| Formula | Space group | System | Functional | Remark | Result |
|---|---|---|---|---|---|
| Ga5N2PAs2 | R3m | -2.4% biaxial strain in the (0001) plane | r2SCAN meta-GGA | - | density of states within about 0.2 eV of the Fermi energy 0.055 states/eV per atom; E(ε) − E(0) 13.29 meV per atom; mean biaxial stress (tension positive) -5.245 GPa |
| InBP2 | P3m1, #156 | - | LDA+SOC | - | density of states within about 0.2 eV of the Fermi energy 0.144 states/eV per atom |
| Rh3Cr | Pm-3m, #221 | (001) in-plane biaxial strain of -2% | PBEsol+SOC | - | density of states within about 0.2 eV of the Fermi energy 0.898 states/eV per atom; largest atomic spin magnetic moment 1.594 μ_B; magnitude of the largest atomic orbital magnetic moment 0.015 μ_B |
| rock-salt YTe | Fm-3m, #225 | - | HSE06 hybrid DFT | - | density of states within about 0.2 eV of the Fermi energy 0.487 states/eV per atom; average electron speed at the Fermi level 9.414 10⁵ m/s |
| ZrTl2Ga | I4/mmm | - | SCAN | - | density of states within about 0.2 eV of the Fermi energy 0.314 states/eV per atom; average electron speed at the Fermi level 7.488 10⁵ m/s |
| Rh4Cr3 | I4/mmm, #139 | - | DFT (PBEsol) | - | density of states within about 0.2 eV of the Fermi energy 0.979 states/eV per atom |
| PdLaAs | P-6m2, #187 | - | GW (G0W0@PBEsol) | - | density of states within about 0.2 eV of the Fermi energy 0.301 states/eV per atom; average electron speed at the Fermi level 4.148 10⁵ m/s |
| Ni4InCo | Pm, #6 | - | r2SCAN meta-GGA | - | density of states within about 0.2 eV of the Fermi energy 0.953 states/eV per atom; near-E_F spin polarization -63.30 %; largest atomic spin magnetic moment 1.869 μ_B |
| ZrS | P4/nmm | +2% uniaxial strain along [100] | vdW-DF3-opt1 | - | density of states within about 0.2 eV of the Fermi energy 0.672 states/eV per atom; average electron speed at the Fermi level 4.869 10⁵ m/s; E(ε) − E(0) 1.732 meV per atom; uniaxial normal stress (compression negative) 1.742 GPa |
| Co3ZrGe2Si2 | Pm, #6 | - | HSE06 hybrid DFT | - | density of states within about 0.2 eV of the Fermi energy 0.390 states/eV per atom |
| W2TaGe | Ama2, #40 | - | vdW-DF-cx | - | density of states within about 0.2 eV of the Fermi energy 0.422 states/eV per atom |
| Re2TaSe4Te2 | P3m1, #156 | - | rev-vdW-DF2 | - | density of states within about 0.2 eV of the Fermi energy 0.959 states/eV per atom |
| NiSrBaSbO6 | F-43m, #216 | (001) in-plane biaxial strain of +1% | BLYP | doubtful: the average over energy may be far from the value at the Fermi level itself, and can even change the other way | density of states within about 0.2 eV of the Fermi energy 0.198 states/eV per atom |
| IrCoLaAsP | C222, #21 | - | MS-PBEl | - | density of states within about 0.2 eV of the Fermi energy 0.489 states/eV per atom |
| GaZr6P2 | P-62m, #189 | +3% (0001) biaxial strain, out-of-plane dimension fixed | r2SCAN meta-GGA | - | density of states within about 0.2 eV of the Fermi energy 0.306 states/eV per atom; E(ε) − E(0) 33.22 meV per atom; mean biaxial stress (tension positive) 8.587 GPa |
| MoTiS2Te2 | P-6m2, #187 | (0001) in-plane biaxial strain of +2.25% | r2SCAN+rVV10 | - | density of states within about 0.2 eV of the Fermi energy 0.542 states/eV per atom; near-E_F spin polarization 48.12 %; largest atomic spin magnetic moment 0.187 μ_B |
| TaNa2Br6 | Fm-3m, #225 | - | LAK | - | density of states within about 0.2 eV of the Fermi energy 0.894 states/eV per atom |
| Ti4NiGaN2 | P-6m2 | - | r2SCAN meta-GGA | - | density of states within about 0.2 eV of the Fermi energy 0.680 states/eV per atom |
| B19 PtNb | - | +3.6% [010]/[001] shear strain | DFT-LDA | - | density of states within about 0.2 eV of the Fermi energy 0.877 states/eV per atom; average electron speed at the Fermi level 3.949 10⁵ m/s |
| In2TiZr3C2 | P3m1, #156 | - | r2SCAN+rVV10 | - | density of states within about 0.2 eV of the Fermi energy 0.267 states/eV per atom |
| L12 AgPt3 | - | uniaxial ε_[111] = +2.25%, ε_⊥ = 0 | M11-L | doubtful: the k-mesh, or the interpolation on it, may be too coarse | density of states within about 0.2 eV of the Fermi energy 0.817 states/eV per atom |
| GaNiRu2Y4 | R-3m, #166 | in the unit cell of Sc4Ru2NiGa | r2SCAN meta-GGA | - | density of states within about 0.2 eV of the Fermi energy 0.526 states/eV per atom |
| BaCuTiH6 | F-43m | +1% uniaxial strain along [111], other dimensions held | DFT (PBEsol) | - | density of states within about 0.2 eV of the Fermi energy 0.731 states/eV per atom; near-E_F spin polarization 89.17 %; largest atomic spin magnetic moment 0.814 μ_B; E(ε) − E(0) -0.867 meV per atom; uniaxial normal stress (compression negative) 0.759 GPa |
| Al4Ni5Ta | P4/mmm, #123 | - | DFT-LDA | - | density of states within about 0.2 eV of the Fermi energy 0.555 states/eV per atom |